- CaZrSi2O7 (space group C2, monoclinic), element: Ca: r2SCAN, harmonic one-dimensional root-mean-square displacement of calcium at 298 K from r2SCAN 0.101 Å